DFT results

VNO2F6 (#65) (under 2 GPa pressure) was studied in PET-OMat-S+D3(BJ) (machine-learned potential) (remark: without LO-TO splitting), where its ω_max(Γ) equals 2457 1/cm.

Within PET-MAD-S 1.6 (machine-learned potential), NaZnSb (P-6m2) (remark: without LO-TO splitting) is found to have an ω_max(Γ) of 224 1/cm.

Within DD-RSH-CAM, Li7O2Cl3 (#139) is found to have a calculated band gap of 8.65 eV.

CaGa2S2Te2 (C2) was studied in HSE06, where its calculated minimum vertical band gap equals 3.338 eV, its hole effective mass m_h* harmonically averaged over directions equals 0.494 m0, its G_VRH equals 15.43 GPa, its Hill Young's modulus E_H equals 39.61 GPa, its isotropic Poisson ratio (VRH) equals 0.283 and its longitudinal sound speed in the polycrystalline material equals 3.556 km/s.